Simulation summary

Au5CuBi in P4/mmm, tetragonal, Ni substitutional on Cu, 1/4 substitution; DFT (r2SCAN); density of electronic states g(E) within roughly 0.4 eV on either side of the Fermi level: 0.401 states/eV per atom
Sc5Si3 in P63/mcm, hexagonal, Sb substitutional on Sc (15-fold site), 1/20 substitution; DFT (PBEsol); density of electronic states g(E) within roughly 0.4 eV on either side of the Fermi level: 0.680 states/eV per atom